Cl$_{4}$LiMgNa [P2/m]
functional: PBEsol+D3(BJ)
remark: doubtful: it includes the strain energy of another functional's geometry
energy of mixing from Li2MgCl4 and Na2MgCl4 in the Cmmm structure: -1.572 meV/atom

Cl$_{6}$Cs$_{2}$IrNa [Fm-3m]
functional: DFT-r2SCAN
density: 4.199 g/cm³
mean distance to the nearest neighbour: 2.668 Å
lattice constant a: 10.31 Å
mean distance from Cs to its 12 nearest neighbours: 3.653 Å

BeKSb [P-6m2]
functional: DFT-HSE06
mean electron effective mass: 0.42 m_e

RbK2ReO4 [I-4], at 15 GPa
functional: evGW@r²SCAN
calculated smallest direct gap: 5.722 eV

Br$_{4}$Li$_{2}$Mg [Cmmm], [100]–[001] shear strain: +0.75%
functional: DFT-PBEsol
lowest optical phonon at the zone centre (negative if imaginary): 69.78 cm⁻¹

Al$_{5}$CuY [P4/mmm]
functional: DFT-r2SCAN
density: 3.848 g/cm³
mean distance to the nearest neighbour: 2.649 Å
lattice constant a: 4.256 Å
lattice constant c: 6.846 Å
mean distance from the Cu site to its 8 nearest neighbours: 2.521 Å

O$_{8}$Sc$_{3}$Y [Cm]
functional: DFT-HSE06
formation energy: -3.02 eV/atom

BiCuTe [Pmn2$_{1}$]
functional: BEEF-vdW
formation energy: 0.01 eV/atom

Hf$_{2}$MgPd$_{3}$ [P4/mmm]
functional: DFT-PBEsol
bulk modulus: 119 GPa

Al$_{2}$Mn$_{3}$Nb [P4/mmm]
functional: DFT-r2SCAN
formation energy: -0.21 eV/atom

In3AlSb3As [Cm], -1.5% uniaxial strain along [100]
functional: DFT-r2SCAN
lowest optical phonon at the zone centre (negative if imaginary): 47.86 cm⁻¹

Al$_{4}$Fe$_{5}$Si [P4/mmm]
functional: DFT-PBEsol
transverse speed of sound in a polycrystal: 4.408 km/s
elastic Debye temperature: 651.1 K

PtTa$_{4}$ [I4/m]
functional: PET-OMat-S (machine-learned potential)
volume: 17.6 Å³/atom

MoTa$_{5}$ [Cmmm]
functional: rev-vdW-DF2
density of states within about 0.2 eV of the Fermi level: 1.148 states/eV per atom

Ca2PdRh [Fm-3m]
functional: PET-OMat-S (machine-learned potential)
remark: without LO-TO splitting
highest zone-center phonon frequency: 207 cm-1

AsCdSbSn [R3m]
functional: PET-OMat-S (machine-learned potential)
shear modulus (Hill average): 15.05 GPa
Young's modulus (Hill average): 39.73 GPa
elastic constant C11: 70.57 GPa
elastic constant C12: 32.45 GPa
elastic constant C13: 17.38 GPa
elastic constant C33: 59.89 GPa

Hg$_{5}$S$_{4}$Te [R3m]
functional: vdW-DF2
formation energy: 0.00 eV/atom

Co4NiPtGa6 [I4/mmm], at 10 GPa
functional: DFT-PBEsol
density of states within about 0.4 eV of the Fermi level: 0.406 states/eV per atom

Ru$_{3}$Ta [P6$_{3}$/mmc]
functional: DFT-r2SCAN
volume: 14.5 Å³/atom

CaGeZn [P4/nmm]
functional: HSEsol
density of states within about 0.2 eV of the Fermi level: 0.179 states/eV per atom

TeTi$_{2}$ [P6$_{3}$/mmc], lattice parameters set to Pt$_{2}$Te values
functional: PBEsol+DMFT
largest lasting moment of a d shell in the paramagnet: 0.416 μB
largest instantaneous moment of a d shell: 1.741 μB
mass enhancement of the quasiparticles: 1.380

SrLi2SiTe4 [I-42m], +2.4% biaxial strain in the (001) plane, other dimensions held
functional: DFT-HSE06
calculated band gap: 1.41 eV

CaPb4Se5 [I4/m]
functional: DFT-PBEsol
formation energy: -0.83 eV/atom

GaHfIn$_{2}$ [I-4m2]
functional: DFT-HSE06
elastic Debye temperature: 275.6 K